transition-state theory on RPBE-D3(0) on r2SCAN+rVV10 geometries run on single Br atom on suspended graphene containing a double vacancy (remark: not checked against measurements; bonds of the sheet break open; the atom probably desorbs more easily than it passes; rough, by a factor of ten or more; no tunnelling) finished: log_10[k(25 °C)/s⁻¹] for crossing the sheet-penetration barrier from the site where it lands = -34.2, log_10[k(400 °C)/s⁻¹] for crossing the sheet-penetration barrier from the site where it lands = -8.7
transition-state theory on HSE06-D3(BJ) on r2SCAN+rVV10 geometries run on one Cl atom on free-standing graphene with a divacancy whose 4 rim atoms are replaced by N (remark: not checked against measurements; a lower site may be missing; the atom probably desorbs more easily than it passes; rough, by a factor of ten or more; no tunnelling) finished: log_10[k(25 °C)/s⁻¹] for crossing the sheet-penetration barrier from the site where it lands = -44.4, log_10[k(400 °C)/s⁻¹] for crossing the sheet-penetration barrier from the site where it lands = -13.3
transition-state theory on r2SCAN+rVV10 run on one H₂S molecule on free-standing monolayer h-BN with a ten-atom, two-ring pore whose 8 edge atoms are each terminated by one H, the relaxed defect's two sides differ, and one is called the upper (remark: not checked against measurements; rough, by a factor of ten or more; no tunnelling) finished: decadic logarithm of the sheet penetration rate (s⁻¹ per opening, from free gas at 1 bar, 25 °C) = -0.4, log10(prefactor/s⁻¹) for single-pore barrier crossing from the gas (p = 1 bar, T = 25 °C) = 4.4, decadic logarithm of the sheet penetration rate (s⁻¹ per opening, from free gas at 1 bar, 400 °C) = 3.0, log10(prefactor/s⁻¹) for single-pore barrier crossing from the gas (p = 1 bar, T = 400 °C) = 5.1
transition-state theory on rev-vdW-DF2 on r2SCAN+rVV10 geometries run on one Ar atom on free-standing graphene with a divacancy whose 4 rim atoms each carry one H (remark: not checked against measurements; rough, by a factor of ten or more; no tunnelling) finished: decadic logarithm of the sheet penetration rate (s⁻¹ per opening, from free gas at 1 bar, 25 °C) = -93.3, decadic logarithm of the sheet penetration rate (s⁻¹ per opening, from free gas at 1 bar, 400 °C) = -38.1